When a Ga atom (bonded to 4 O and 1 H; to 5 O without the defect; 1.71 Å from the defect) at an O vacancy holding one H (charge -1; as H on metal; the missing O was bonded to 1 In, 1 Ga and 2 Zn; nearest metals Zn at 1.9 Å, Ga at 1.9 Å, In at 2.3 Å, Zn at 2.4 Å and Ga at 3.5 Å) in reduced-density amorphous InGaZnO4 (ρ = 5.53 g cm⁻³) is calculated with r2SCAN (remark: not checked against measurements; a learned potential made the glass; it may ionize in a larger cell; metals trap two of the electrons, and in HSE06 such forms are almost never as stable as charge +1; without the cell's charged background, about 0.2 eV higher per unit of positive charge; with the core hole its sign may differ), the Ga 1s binding energy shift in the initial-state approximation, relative to the Ga mean in the pristine film is -0.03 eV and the initial-state Ga 1s core-level binding energy shift relative to the same atom in the defect-free structure is -0.11 eV.